First-principles data

CdMgCa₂O₄ (#65) / LC-ωPBE (remark: doubtful: it includes the strain energy of another functional's geometry) / energy of mixing from Mg3CdO4 and Ca3CdO4 in the Cmmm structure 57.18 meV/atom